First-principles data

- rhombohedral CsRb₃MgI₆ in R3̄c: r2SCAN+rVV10 incompressibility 13 GPa
- orthorhombic Cu₂NiGe in Pmmn: r2SCAN+rVV10 incompressibility 174 GPa
- monoclinic AgIn₃Se₅ in Cm: r2SCAN+rVV10 incompressibility 36 GPa
- tetragonal Zn₂PI in I4̄2d: r2SCAN incompressibility 44 GPa
- tetragonal KGdSnO₄ in P4̄2₁m: r2SCAN incompressibility 94 GPa
- CaSc2Se4 in P2/m: r2SCAN+rVV10 incompressibility 52 GPa
- triclinic Cu₂WMoO₈ in P1̄: r2SCAN incompressibility 111 GPa
- Hg(HF)(OH)F in P21: r2SCAN+rVV10 incompressibility 44 GPa
- triclinic Cd₁₄GeTe₁₆ in P1: r2SCAN+rVV10 incompressibility 38 GPa
- hexagonal CsMo₃₅Sb₁₄P₂₈ in P6̄: r2SCAN+rVV10 incompressibility 47 GPa
- orthorhombic In₃GaO₆ in Pnma: r2SCAN incompressibility 180 GPa
- trigonal CsTh₂Te₃ in P3̄m1: PBEsol incompressibility 42 GPa